hexagonal CoNiP [P-62m], (11-21) surface / r2SCAN meta-GGA / ΔE_N* (r2SCAN): -0.79 eV / ΔE_O* (r2SCAN): -0.42 eV / r2SCAN-calculated ΔΔE_ads(N − O): -0.37 eV